First-principles data

AlN(10-10) with all Al on-top sites singly occupied by NH<sub>2</sub> and all N on-top sites by H, band of the N-H stretch of weakly hydrogen-bonded NH bonded to Al and Hf (one mode per cell) at the reacting site after the step N-H* + Hf(NEtMe)4 → N-Hf(NEtMe)3* + HNEtMe, A<sub>cell</sub> = 0.9 nm²; rev-vdW-DF2 (remark: not checked against measurements; the product may have lower forms); out-of-plane IR intensity per cell: 0.7 km/mol
GaAs (gallium arsenide), vacancy-gallium pair (V<sub>As</sub>–Ga<sub>As</sub>), charge 0, spin 1/2, about C1 symmetry, nucleus: Ga with 3 As at 2.43 to 2.51 Å and 1 Ga at 2.48 Å, 2.48 Å from the atom with the most spin; HSE06 (remark: the isotropic part lacks core polarization); ⁶⁹Ga principal hyperfine coupling constant (smallest in magnitude): 447 MHz; gallium-69 hyperfine parameter along the principal axis of second-strongest coupling: 451 MHz; ⁶⁹Ga principal hyperfine coupling constant (largest in magnitude): 566 MHz